{"compound": "tetragonal CaCuSeF", "space_group": "P4/nmm", "method": "DD-r2SCANH with spin-orbit coupling", "excess of the smallest direct bandgap over the fundamental bandgap at the DD-r2SCANH level [eV]": 0.00}
{"compound": "YZnPO", "space_group": "R-3m", "method": "DD-r2SCANH with spin-orbit coupling", "excess of the smallest direct bandgap over the fundamental bandgap at the DD-r2SCANH level [eV]": 0.06}
{"compound": "tetragonal CuHg₂AlS₄", "space_group": "I4̄2m", "method": "DD-r2SCANH with spin-orbit coupling", "excess of the smallest direct bandgap over the fundamental bandgap at the DD-r2SCANH level [eV]": 0.00}
{"compound": "Ca4ZnSe5", "space_group": "R3m", "method": "DD-r2SCANH with spin-orbit coupling", "excess of the smallest direct bandgap over the fundamental bandgap at the DD-r2SCANH level [eV]": 0.00}
{"compound": "Sr3Ga3NbSi2O14", "space_group": "P321", "method": "DD-r2SCANH with spin-orbit coupling", "excess of the smallest direct bandgap over the fundamental bandgap at the DD-r2SCANH level [eV]": 0.08}
{"compound": "rhombohedral aluminum monoselenide", "space_group": "R3m", "method": "DD-r2SCANH with spin-orbit coupling", "excess of the smallest direct bandgap over the fundamental bandgap at the DD-r2SCANH level [eV]": 1.20}
{"compound": "ferroelectric orthorhombic zirconium oxide", "method": "DD-r2SCANH with spin-orbit coupling", "excess of the smallest direct bandgap over the fundamental bandgap at the DD-r2SCANH level [eV]": 0.15}
{"compound": "tetragonal Be₂GeSiAs₄", "space_group": "I4̄", "method": "DD-r2SCANH with spin-orbit coupling", "excess of the smallest direct bandgap over the fundamental bandgap at the DD-r2SCANH level [eV]": 0.53}